Ag3Au2 (I4/mmm), Ni dopant on an Ag site (next to 4 Ag and 8 Au), substitution level 1/15 by DFT-PBEsol -> near-Fermi-level density of states (DOS, window half-width ≈ 0.4 eV) 0.326 states/eV per atom
TaCo2 (Fd-3m), Na substituting for Co, 1 in 16 by DFT-HSE06 (remark: doubtful: it includes the strain energy of another functional's geometry) -> substitution energy E_sub 0.5 eV
Co4W2Nb5Ti (I4/mmm) by HSEsol -> magnetic moment per atom 0.5 μB/atom
Ni3PdCo3 (I4mm) by EAM (force field) -> atomic volume 12 A^3/atom
La2Ni3PtSi4 (P-4m2) by DFT-HSE06 -> atomic volume 16 A^3/atom
GaSc4N5 (Immm) by DFT-r2SCAN -> electron effective mass 0.32 mₑ
SiO2 (Ama2), H dopant on an O site (site 1 of 3), substitution level 1/32 by DFT-PBEsol -> computed largest spacing between adjacent energy levels near the Fermi level 3.572 eV, computed HOMO-LUMO energy gap ΔEHL 0.924 eV; vs experiment: undoped SiO2 (amorphous, fused silica): band gap 9.0 eV (298 K)
Ru2Y5O12 (C2/m) by DFT-PBEsol -> cell parameter a 12.24 Å, unit-cell parameter b 5.739 Å, c 7.297 Å, ρ 5.699 g/cm³, average nearest-neighbour interatomic distance 2.096 Å, β (conventional cell) 107.5 degrees
BiAgSr (001) (Pnma), 12.7 Å slab by DFT-PBEsol -> γ_surf 0.8 J/m²
Al2SiO5 (Pnnm), Li substituting for Si, 1 in 4 by r²SCAN+D4 -> substitution energy E_sub 10.3 eV
PdNi3Co12 (P-6m2) by DFT-PBEsol -> atomic volume 11 A^3/atom
InIr2O6 (11-20) (P-31m), 5.1 Å slab by DFT-PBEsol -> near-Fermi-level density of states (DOS, window half-width ≈ 0.2 eV) 0.681 states/eV per atom, spin polarization near the Fermi level -3.13 %, maximum local spin moment 0.209 μ_B
ZnNi5Sc4 (110) (P4/mmm), 6.6 Å slab by HSEsol -> computed band gap 0.0 eV
CoPt2Ni2 (R3m), (11-20) surface, 6.6 Å film by DFT-PBEsol -> average nearest-neighbour interatomic distance 2.414 Å, film thickness measured between the outermost atomic centers 5.349 Å, shortest interatomic distance 2.301 Å
Co4HfGe6 (001) (I-42m), 12.8 Å slab by r²SCAN+rVV10 -> work function 5.1 eV
rutile GeO2 (P42/mnm), Te substituting for Ge, 1 in 8 by DFT-PBEsol -> substitution energy E_sub 4.1 eV
Sr2As5P (Cm) by DFT-r2SCAN -> E_f -0.7 eV atom⁻¹
AlZnPS (R3m), Ga dopant on a Zn site, substitution level 1/16 by DFT-r2SCAN (remark: doubtful: the k-mesh, or the interpolation on it, may be too coarse) -> mean dopant–neighbour distance over the 4 closest atoms 2.356 Å
SrSeO4 (001) (I4_1/a), 9.1 Å slab by DFT-HSE06 -> electron affinity 2.7 eV
Sr4SbP2 (I-42d), In substituting for Sb, 1 in 4 by SevenNet-l3i5 (machine-learned potential) -> substitution energy E_sub 1.6 eV
Mo3Nb2Se10 (Cm) by r²SCAN+D3(BJ) -> E_f -0.8 eV atom⁻¹
Cd2MgSTe2 (010) (Cm), 6.6 Å slab by DFT-PBEsol -> electron affinity 3.7 eV
AlGaIrCa (11-20) (R3m), 12.8 Å slab by MACE-MPA-0 (machine-learned potential) -> γ_surf 1.0 J/m²
Ce2TeSeF2 (P4mm) by DFT-PBEsol -> ρ 7.084 g/cm³, average nearest-neighbour interatomic distance 2.716 Å, average bond length from Te to its 13 closest atoms 3.365 Å, average bond length from Se to its 13 closest atoms 3.310 Å